Simulation summary

h-BN (P63/mmc), Al on B's site next to B on N's site, at the measured lattice, charge +1, spin 1/2, about Cs symmetry, nucleus: B with 2 N at 1.40 to 1.46 Å and 1 B at 1.60 Å, 1.6 Å from the atom with the most spin, mean of 2 alike; PBEsol on HSE06 geometries; isotropic ¹¹B hyperfine coupling constant: -14.2 MHz; axial part b of the boron-11 hyperfine tensor (where A∥ = a + 2b): 2.00 MHz; nuclear quadrupole coupling constant of ¹¹B: 3.65 MHz; spin density integrated over the atom's Voronoi cell: 0.035 electrons